Calculated properties

We ran r²SCAN on GaAl₃O₆ (R3) and found that its formation enthalpy is -3.0 eV atom⁻¹.
When AgAu5Se3 (P21/m) is calculated with r2SCAN+rVV10, the formation enthalpy is 0.0 eV atom⁻¹.